DFT results

Q: What does HSE06 with r²SCAN's spin-orbit shift give for MgI2 on HfNCl?
A: The calculated bandgap of HfNCl is 3.37 eV and the calculated bandgap of MgI<sub>2</sub> is 4.25 eV.

Task: estimate the HSE06 with r²SCAN's spin-orbit shift result for LaOCl/BiOBr bilayer.
Answer: calculated bandgap of BiOBr 3.08 eV and calculated bandgap of LaOCl 5.90 eV